- ScInSi₂O₇ (C2, no. 5), zinc-on-indium substitution, 1 in 4: PBEsol substitution energy 2.79 eV
- Ga₂AlAs₃ (Imm2, no. 44), iron-on-gallium substitution, 1 in 10: PBEsol substitution energy 2.02 eV
- RuIrO₄ (Cmmm, no. 65), niobium-on-iridium substitution, 1 in 4: LDA (remark: doubtful: it includes the strain energy of another functional's geometry) substitution energy -4.99 eV
- SnGe₂O₆ (C2, no. 5), bismuth-on-tin substitution, 1 in 4: PBEsol substitution energy 2.27 eV
- Ti₃CN₂ (P3̄m1, no. 164), hafnium-on-titanium substitution (next to 6 N), 1 in 12: PET-MAD-S 1.6 (machine-learned potential) substitution energy 0.12 eV
- NaHF₂ (R3̄m, no. 166), platinum-on-sodium substitution, 1 in 8: PBE substitution energy 7.15 eV
- Hf₄CN₂ (I4/mmm, no. 139), boron-on-nitrogen substitution, 1 in 10: LDA substitution energy 3.32 eV
- zinc-blende GaAs (F-43m), Sn substituting for As, 1 in 16: PBE substitution energy 1.44 eV
- δ-WN (P-6m2), Mo substituting for W, 1 in 18: SCAN (remark: doubtful: it includes the strain energy of another functional's geometry) substitution energy -0.72 eV
- W₂S₃Se (Pmm2, no. 25), chromium-on-tungsten substitution (site 3 of 4), 1 in 8: PBE+D3(BJ) substitution energy 0.65 eV
- NaIO₂F₂ (Cmcm, no. 63), cadmium-on-sodium substitution, 1 in 4: SevenNet-0 (machine-learned potential) substitution energy 1.47 eV
- Hf2MoSiC4 (P3m1), Ta substituting for Hf (site 1 of 2), 1 in 8: PBEsol substitution energy 0.49 eV
- vacancy-ordered double perovskite Cs₂TeI₆, antimony-on-tellurium substitution, 1 in 4: PBEsol substitution energy -0.24 eV
- SiC (P3m1, no. 156), antimony-on-silicon substitution (site 2 of 5), 1 in 20: MACE-MPA-0 (machine-learned potential) substitution energy 3.66 eV
- Hf₂N₂S (P6₃/mmc, no. 194), arsenic-on-sulfur substitution, 1 in 6: SevenNet-l3i5 (machine-learned potential) substitution energy 2.04 eV
- GeSb₂S₄ (R3m, no. 160), gallium-on-germanium substitution, 1 in 4: PET-OMat-S (machine-learned potential) (remark: doubtful: it includes the strain energy of another functional's geometry) substitution energy -0.70 eV
- SrAl₂Si₂ (P3̄m1, no. 164), cadmium-on-aluminum substitution, 1 in 12: PBE substitution energy 0.65 eV
- MgCu2-type ScNi₂, aluminum-on-nickel substitution, 1 in 16: PBEsol substitution energy -0.36 eV
- InGa2Al3N6 (P3m1), Cd substituting for Ga (site 2 of 2), 1 in 6: LDA (remark: doubtful: it includes the strain energy of another functional's geometry) substitution energy 3.71 eV
- HfZrGe₂O₈ (I4̄, no. 82), fluorine-on-oxygen substitution (site 1 of 2), 1 in 16: SevenNet-0 (machine-learned potential) substitution energy 0.19 eV
- ScAu₂ (I4/mmm, no. 139), magnesium-on-scandium substitution, 1 in 9: PBEsol substitution energy 1.24 eV
- TiVSi4 (C2), Zr substituting for Ti, 1 in 6: rev-vdW-DF2 (remark: doubtful: it includes the strain energy of another functional's geometry) substitution energy 0.07 eV
- W₂MoSi₆ (Immm, no. 71), arsenic-on-silicon substitution (next to 1 Mo, 5 Si and 4 W), 1 in 18: PET-OMat-S (machine-learned potential) substitution energy 1.15 eV
- Mg₂SSe (R3m, no. 160), antimony-on-magnesium substitution (next to 3 S and 1 Se), 1 in 14: r2SCAN substitution energy 4.30 eV